DFT results

When the Si-terminated MoSi2(10-11) slab (hexagonal bulk structure) with MoI3 adsorbed is calculated with optB88-vdW//rev-vdW-DF2 (remark: the same calculation in rev-vdW-DF2 missed its lab check; the surface itself rearranges; some starts fell apart, so it may be short-lived), the adsorption energy (negative if bound) is -4.34 eV and the formation energy (against Mo(s), HI(g) and H2(g)) is -3.75 eV. When the gas-phase EI fragmentation pathway MnH(CO)4 + e⁻ → Mn(CO)4 + H⁺ + 2e⁻ is calculated with B2GP-PLYP-D3(BJ)//ωB97X-D3(BJ) (remark: not checked against measurements; a ground state's spin is unsure; spin-contaminated), the thermochemical threshold energy at 0 K is 16.60 eV. We ran PBEsol on rescaled r²SCAN geometries on an isolated [110] wire in vacuum, 0.57 nm in diameter, of RuAl (Pm-3m) (Al4Ru4 per period, 8 atoms in total) (remark: functionals differ widely on its moments; its moments gain little, and may vanish with more k-points; another spin state competes) and found that its largest atomic magnetic moment is 0.06 μB, its lowest atomic magnetic moment (negative if opposed to the largest) is 0.00 μB and its net sum of the atomic magnetic moments (per 8-atom cell) is 0.20 μB. We ran scalar-relativistic r²SCAN on an isolated pair of neutral Cl and Ni atoms (lowest electronic state found, spin-unrestricted) and found that its net number of unpaired spins (1.1 Å apart) is 1, its net number of unpaired spins (1.2 Å apart) is 1, its net number of unpaired spins (1.3 Å apart) is 1, its net number of unpaired spins (1.4 Å apart) is 1, its net number of unpaired spins (1.5 Å apart) is 1 and its net number of unpaired spins (1.6 Å apart) is 1. When a Cl interstitial (Cl_i) in Pd (Fm-3m) (minimum-energy position, CN = 6 (Cl–Pd), via dissociation of HCl into dissolved Cl and free H2) is calculated with r²SCAN+rVV10 on rescaled r²SCAN geometries (remark: not checked against measurements; run without spin, though r2SCAN would give the crystal moments), the solution energy (without zero-point energy) is 3.99 eV and the solution energy (with zero-point energy from r2SCAN) is 4.00 eV. We ran HSE06 on r²SCAN geometries on GaAs (F-43m) with S on 3.12% of the As sites (6.9×10²⁰ cm⁻³) (periodic array of neutral dopants, at the undoped r2SCAN lattice, no spin-orbit coupling) (remark: not checked against measurements) and found that its shift on doping of the lowest level into which the conduction band edge splits is -0.190 eV, its spectral weight of the lowest level into which the conduction band edge splits is 83 %, its shift on doping of the second-lowest level into which the conduction band edge splits is 0.227 eV and its spectral weight of the second-lowest level into which the conduction band edge splits is 15 %. We ran B2GP-PLYP-D3(BJ)//ωB97X-D3(BJ) on the gas-phase dissociative ionization e⁻ + CClBr2 → CClBr⁺ + Br + 2 e⁻ (remark: not checked against measurements) and found that its thermochemical threshold energy at 0 K is 11.14 eV. We ran r²SCAN + dilute-defect thermodynamics on Al5Mo (R-3c) (Al-rich by 0.2 at.%) (remark: this method missed its lab check on diffusion in compounds; a lower path may exist) and found that its effective activation energy at 300 °C of diffusion by the Al interstitial, formation plus migration (along c) is 5.01 eV and its effective activation energy at 300 °C of diffusion by the Mo interstitial, formation plus migration (along c) is 8.52 eV. When the reaction O-SiH2(NEt2)* + H2O → O-SiH2(OH)* + HNEt2 (co-reactant's ligand exchange; following O-H* + SiH2(NEt2)2 → O-SiH2(NEt2)* + HNEt2; the grafted Si is bonded to one O of the surface) on amorphous InGaZnO4 with 6.9 OH per nm² (1.16 nm² cell) is calculated with transition-state theory on ωB97M-V//r²SCAN+rVV10 (remark: r2SCAN+rVV10 missed its lab check on barriers; a lower path may exist; one patch of a glass that a learned potential made), the log10 of the rate of crossing the barrier in s⁻¹ (from the gas at 1 Torr, per free site, 100 °C) is -1.2, the log10 of the rate of crossing the barrier in s⁻¹ (from the gas at 1 Torr, per free site, 200 °C) is -0.7, the log10 of the rate of crossing the barrier in s⁻¹ (from the gas at 1 Torr, per free site, 300 °C) is -0.4, the log10 of the rate of crossing the barrier in s⁻¹ (from the gas at 1 Torr, per free site, 400 °C) is -0.2, the log10 of the rate constant of crossing the barrier in s⁻¹ (from the adsorbed state, 100 °C) is 0.0 and the log10 of the rate constant of crossing the barrier in s⁻¹ (from the adsorbed state, 200 °C) is 2.5. When the gas-phase dissociative ionization e⁻ + GeH2I → GeHI + H⁺ + 2 e⁻ is calculated with PBE0-D3(BJ)//ωB97X-D3(BJ) (remark: not checked against measurements), the thermochemical threshold energy at 0 K is 15.58 eV. When vacancy-assisted Na migration in ZrN (Fm-3m) (at a Zr lattice site with a paired Zr vacancy, rich limits bounded by the pure elements or by spontaneously forming vacancies, no competing compounds included) is calculated with RPBE on r²SCAN geometries (remark: the same calculation in r2SCAN missed its lab check; diffusion in real samples may be far faster), the activation energy of diffusion with equilibrium vacancies (Zr-rich) is 5.59 eV and the activation energy of diffusion with equilibrium vacancies (N-rich) is 3.62 eV. When the gas-phase dissociation GaCpMe2⁻ (rearranged) → GaCpMe + CH3⁻ is calculated with ωB97M-V//ωB97X-D3(BJ) (remark: not checked against measurements), the dissociation energy at 0 K is 3.17 eV.